Calculated properties

SnSi2Ge3 (Cm), +2% biaxial strain in the (001) plane, other dimensions held | GGA-PBEsol (remark: without LO-TO splitting) | ω_max(Γ) 426 1/cm
tetragonal NiLaY2 (P4mm) | r²SCAN (remark: doubtful) | c-axis resistivity–mean free path product 17.59 10⁻¹⁶ Ω m²
tetragonal Al3Rh2Mn (P4/mmm) | rMS-RPBEl | magnetic moment per atom 0.39 μB per atom
Mg2AuRh (Fm-3m), on the lattice of Mg2AuAg | r²SCAN | DOS within ~0.2 eV of E_F 0.502 states/eV per atom | mean Fermi speed 6.171 10⁵ m/s | isotropically averaged Drude plasma energy 6.311 eV | ρ_0λ averaged over transport directions 9.348 10⁻¹⁶ Ω m²
trigonal TaZr2HfN4 (P3m1) | GGA-PBEsol | intrinsic resistivity at 300 K 23.7 micro-ohm cm
trigonal MoHfS3Te (P3m1), on the lattice of TiMoS3Te | r2SCAN+rVV10 (remark: without LO-TO splitting) | ω_max(Γ) 406 1/cm
Zr2MoAu (P4/mmm), +2.25% shear strain between [100] and [001] | PET-MAD-S 1.6 (machine-learned potential) | lowest zone-centre optic mode frequency (negative when imaginary) 93.60 1/cm
trigonal AlAgCo2 (P3m1) | rMS-RPBEl (remark: doubtful: it includes the strain energy of another functional's geometry) | enthalpy of formation 0.07 eV/atom
cubic Al2NiRh (Fm-3m) | GGA-PBEsol | bulk modulus 189 GPa
rhombohedral HfSnO3 (R3m), -3% biaxial strain in the (0001) plane | GGA-PBEsol (remark: without LO-TO splitting) | ω_max(Γ) 655 1/cm
trigonal Al3CuZn2 (P-3m1) | r²SCAN (remark: without LO-TO splitting) | ω_max(Γ) 272 1/cm
monoclinic ordered SnS1.5Te0.5 (C2/m) | r2SCAN+D3(BJ) | enthalpy of formation -0.46 eV/atom